First-principles data

Crystal & Case & Theory & Mean density of states in a window of roughly ±0.2 eV centred on E$_F$ [states/eV per atom] \\
\hline
D019 Ti$_3$In(0001) surface & film 9.5 angstroms in thickness & DFT-r2SCAN & 1.542 \\